When orthorhombic ZrTi2O [Cmmm, No. 65] is calculated with the RPA on formation and cohesion (on r2SCAN's orbitals) (remark: from hcp Zr and hcp Ti), the formation energy by the RPA is -1.51 eV per atom.
When tetragonal BaPtSi3 [I4mm, No. 107] is calculated with the RPA on formation and cohesion (on r2SCAN's orbitals), the formation energy by the RPA is -0.60 eV per atom and the cohesive energy by the RPA is 4.75 eV per atom.
We ran the RPA on formation and cohesion (on r2SCAN's orbitals) on Zr2GeN [P63/mmc] (remark: from hcp Zr) and found that its formation energy by the RPA is -1.24 eV per atom.
We ran the RPA on formation and cohesion (on r2SCAN's orbitals) on orthorhombic Ti3MoC3 [Cmcm, No. 63] (remark: from hcp Ti) and found that its formation energy by the RPA is -0.71 eV per atom.
When orthorhombic Zr3RuO [Cmcm, No. 63] is calculated with the RPA on formation and cohesion (on r2SCAN's orbitals) (remark: from hcp Zr), the formation energy by the RPA is -1.38 eV per atom.
We ran the RPA on formation and cohesion (on r2SCAN's orbitals) on tetragonal GeAsTe2 [P4/mmm, No. 123] and found that its formation energy by the RPA is 0.12 eV per atom and its cohesive energy by the RPA is 2.66 eV per atom.
We ran the RPA on formation and cohesion (on r2SCAN's orbitals) on orthorhombic trinickel boride [Pnma, No. 62] and found that its formation energy by the RPA is -0.17 eV per atom and its cohesive energy by the RPA is 4.76 eV per atom. Experiment gives it a formation enthalpy of -88.9 kJ/mol (orthorhombic, 298 K).
When orthorhombic Sc3TiN4 [Cmmm, No. 65] is calculated with the RPA on formation and cohesion (on r2SCAN's orbitals) (remark: from hcp Ti), the formation energy by the RPA is -2.00 eV per atom.